DFT results

When In5Ni intermetallic [P4/mmm, no. 123] is calculated with DFT-LDA (remark: doubtful: it includes the strain energy of another functional's geometry), the formation energy per atom is 0.01 eV per atom.